First-principles data

r2SCAN run on Ba₂Pd₂Pt intermetallic (space group #71) finished: magnitude of e²qQ/h at the Pd site = 224 MHz, highest zero-field quadrupole resonance frequency of the Pd nuclei = 65.6 MHz
r2SCAN+rVV10 run on C₇H₈KNO₃ (space group #14) finished: b-axis electron effective mass = 21 m_e, electron mass 3° off the ab-plane normal = 25 m_e
r2SCAN run on sodium nickel uranium nitride Na₄NiU₃N₈ (space group #12) finished: splitting of the top two valence bands = 0.15 eV
r2SCAN run on CaSc₂Pd₂ intermetallic (space group #127) finished: ε2 at 3 eV excluding the intraband (Drude) term = 7.3, ε2 at 5 eV excluding the intraband (Drude) term = 8.7
r2SCAN+U run on YbMn₂SbO₆ (space group #14) finished: computed bandgap energy = 0.60 eV
r2SCAN run on SrGa₂O(BO₃)₂ (space group #155) finished: band gap pressure coefficient = 38.8 meV/GPa, computed change in band gap per unit volumetric strain = -3.82 eV, computed dE_g^dir/d ln V = -3.95 eV, bulk modulus −V(∂P/∂V) = 98.3 GPa
r2SCAN shifted to the HSE06 gap run on Ba3MgPu2O9 (space group P-3m1) finished: photon energy hν at the 1 per micron onset of direct absorption = 2.93 eV, computed absorption onset energy minus bandgap = 0.02 eV, photon energy hν at the 10 per micron onset of direct absorption = 3.82 eV, absorption coefficient at 589 nm from direct transitions = 0.00 per μm, ideal solar cell efficiency for a 0.5 μm thick absorber with direct absorption only = 4.2 %
r2SCAN run on lithium magnesium chloride Li₂Mg₃Cl₈ (space group #12) finished: CBM effective mass = 0.42 m_e